First-principles data

WO(PO4) (#15); r2SCAN+U; magnetization M 0.00 μB/atom
Ba7Au2N2 (C2/m); DFT-r2SCAN; magnetization M 0.04 μB/atom
Mn2ZnIn (#123); DFT-r2SCAN; magnetization M 0.00 μB/atom
PbFePuO5 (#15); r2SCAN+U; magnetization M 0.00 μB/atom